Simulation summary

Ag₂BiAlS₄ (Pmn2₁, orthorhombic)
functional: r2SCAN
principal EFG component Vzz at the Al site: 0.99 ×10²¹ V/m²
aluminum electric field gradient (EFG) asymmetry parameter: 0.89
Al quadrupolar coupling constant CQ (absolute value): 3.50 MHz
position of the highest-frequency peak in the aluminum NQR spectrum: 0.941 MHz

MnCuGaAl (Pmmm, orthorhombic)
functional: r2SCAN
principal EFG component Vzz at the Mn site: -0.95 ×10²¹ V/m²
manganese electric field gradient (EFG) asymmetry parameter: 0.21
Mn quadrupolar coupling constant CQ (absolute value): 7.56 MHz
position of the highest-frequency peak in the manganese NQR spectrum: 2.25 MHz
principal EFG component Vzz at the Cu site: 2.55 ×10²¹ V/m²
copper electric field gradient (EFG) asymmetry parameter: 0.29

Ru₂Rh (C2/m, monoclinic)
functional: r2SCAN
principal EFG component Vzz at the Rh site: -0.76 ×10²¹ V/m²
rhodium electric field gradient (EFG) asymmetry parameter: 0.44

Sr₂MgNpO₆ (P2₁/c, monoclinic)
functional: r2SCAN+U
principal EFG component Vzz at the Sr site: -4.28 ×10²¹ V/m²
strontium electric field gradient (EFG) asymmetry parameter: 0.55
Sr quadrupolar coupling constant CQ (absolute value): 31.6 MHz
position of the highest-frequency peak in the strontium NQR spectrum: 5.13 MHz
principal EFG component Vzz at the Mg site: 0.113 ×10²¹ V/m²
magnesium electric field gradient (EFG) asymmetry parameter: 0.31

MnHf₄N₅ (I4/m, tetragonal)
functional: r2SCAN
principal EFG component Vzz at the Mn site: -1.58 ×10²¹ V/m²
manganese electric field gradient (EFG) asymmetry parameter: 0.00
Mn quadrupolar coupling constant CQ (absolute value): 12.6 MHz
position of the highest-frequency peak in the manganese NQR spectrum: 3.77 MHz
principal EFG component Vzz at the Hf site: 3.02 ×10²¹ V/m²
hafnium electric field gradient (EFG) asymmetry parameter: 0.37

YScPd4Zn2 (R-3m)
functional: r2SCAN
principal EFG component Vzz at the Y site: -5.94 ×10²¹ V/m²
yttrium electric field gradient (EFG) asymmetry parameter: 0.00
principal EFG component Vzz at the Sc site: -1.35 ×10²¹ V/m²
scandium electric field gradient (EFG) asymmetry parameter: 0.00
Sc quadrupolar coupling constant CQ (absolute value): 7.17 MHz
position of the highest-frequency peak in the scandium NQR spectrum: 1.54 MHz

Zr₃NiPd₃As₄ (Pm, monoclinic)
functional: r2SCAN
principal EFG component Vzz at the Ni site: -2.00 ×10²¹ V/m²
nickel electric field gradient (EFG) asymmetry parameter: 0.34
Ni quadrupolar coupling constant CQ (absolute value): 7.84 MHz
position of the highest-frequency peak in the nickel NQR spectrum: 4.00 MHz

TeO₃ (Pnna, orthorhombic)
functional: r2SCAN
principal EFG component Vzz at the Te site: -8.52 ×10²¹ V/m²
tellurium electric field gradient (EFG) asymmetry parameter: 0.23

K3NaCu2P2 (Pm)
functional: r2SCAN
principal EFG component Vzz at the Na site: 0.88 ×10²¹ V/m²
sodium electric field gradient (EFG) asymmetry parameter: 0.50
Na quadrupolar coupling constant CQ (absolute value): 2.22 MHz
position of the highest-frequency peak in the sodium NQR spectrum: 1.16 MHz
principal EFG component Vzz at the Cu site: -9.97 ×10²¹ V/m²
copper electric field gradient (EFG) asymmetry parameter: 0.10

PdP₂ (Pa3̄, cubic)
functional: r2SCAN
principal EFG component Vzz at the P site: 2.10 ×10²¹ V/m²
phosphorus electric field gradient (EFG) asymmetry parameter: 0.00

TlEuMnS₃ (P2₁/m, monoclinic)
functional: r2SCAN
principal EFG component Vzz at the Tl site: 5.61 ×10²¹ V/m²
thallium electric field gradient (EFG) asymmetry parameter: 0.14
principal EFG component Vzz at the Eu site: -3.26 ×10²¹ V/m²
europium electric field gradient (EFG) asymmetry parameter: 0.67
Eu quadrupolar coupling constant CQ (absolute value): 71.3 MHz
position of the highest-frequency peak in the europium NQR spectrum: 19.9 MHz

BaPbGeO₄ (P2₁2₁2₁, orthorhombic)
functional: r2SCAN
principal EFG component Vzz at the Ge site: -5.05 ×10²¹ V/m²
germanium electric field gradient (EFG) asymmetry parameter: 0.55
Ge quadrupolar coupling constant CQ (absolute value): 23.9 MHz
position of the highest-frequency peak in the germanium NQR spectrum: 3.89 MHz